DFT results

r2SCAN shifted to the HSE06 gap predicts that trigonal BaScHO2 [P3_221] has an absorption threshold for vertical transitions at α = 1 μm⁻¹ of 5.27 eV, a computed absorption edge offset above Eg of 0.12 eV, an absorption threshold for vertical transitions at α = 10 μm⁻¹ of 5.29 eV, a 589 nm absorption coefficient due to k-conserving transitions of 0.00 per μm and a η_max of an ideal 0.5 μm thick solar cell (direct transitions only) of 0.0 %.
r2SCAN shifted to the HSE06 gap predicts that monoclinic BaH4I2O10·2H2O [C2/c] has an absorption threshold for vertical transitions at α = 1 μm⁻¹ of 4.64 eV, a computed absorption edge offset above Eg of 0.49 eV, an absorption threshold for vertical transitions at α = 10 μm⁻¹ of 5.13 eV, a 589 nm absorption coefficient due to k-conserving transitions of 0.00 per μm and a η_max of an ideal 0.5 μm thick solar cell (direct transitions only) of 0.0 %.
r2SCAN+U shifted to the HSE06 gap gives tetragonal Mg2MnF6 [P4_2/mnm] an absorption threshold for vertical transitions at α = 1 μm⁻¹ of 7.13 eV, a computed absorption edge offset above Eg of 1.65 eV, an absorption threshold for vertical transitions at α = 10 μm⁻¹ of 9.39 eV, a 589 nm absorption coefficient due to k-conserving transitions of 0.00 per μm and a η_max of an ideal 0.5 μm thick solar cell (direct transitions only) of 0.0 %.
r2SCAN shifted to the HSE06 gap predicts that tetragonal KTlMgF4 [I4mm] has an absorption threshold for vertical transitions at α = 1 μm⁻¹ of 5.13 eV, a computed absorption edge offset above Eg of 0.00 eV, an absorption threshold for vertical transitions at α = 10 μm⁻¹ of 5.14 eV, a 589 nm absorption coefficient due to k-conserving transitions of 0.00 per μm and a η_max of an ideal 0.5 μm thick solar cell (direct transitions only) of 0.0 %.